Calculated properties

KSrBrI2 (Cmcm), neutral vacancy on the I sublattice, 30-atom supercell, elemental reference states by PET-OMat-S+D3(BJ) (machine-learned potential) -> formation enthalpy 3.69 eV
KYGeS4 (P21), neutral vacancy on the S sublattice (site 1 of 4), 28-atom supercell, elemental reference states by r2SCAN -> formation enthalpy 1.98 eV
Na3WO3F3 (R3), neutral W-on-Na antisite (site 3 of 3), 30-atom cell, from the pure elements by r2SCAN -> formation enthalpy 6.44 eV
In7GaSe5S3 (P3m1), neutral vacancy on the Se sublattice (site 2 of 5), 48-atom supercell, elemental reference states by rVV10 -> formation enthalpy 1.91 eV
La5Ga4Al (P4/mmm), neutral vacancy on the Ga sublattice (site 1 of 2), 40-atom supercell, elemental reference states by LDA (remark: doubtful: it includes the strain energy of another functional's geometry) -> formation enthalpy 1.48 eV
GeSiN2O (Pmm2), neutral vacancy on the O sublattice (next to 2 Si), 40-atom supercell, elemental reference states by HSE06 -> formation enthalpy 5.56 eV
MgNi6Ga8 (R-3), neutral Ni-on-Ga antisite (11-fold site), 30-atom supercell, elemental reference states by PET-OMat-S (machine-learned potential) -> formation enthalpy 1.01 eV
CoSi4 (P3121), neutral vacancy on the Si sublattice (site 3 of 3), Si-rich case, periodic cell with 30 atoms by PBEsol -> formation enthalpy 1.79 eV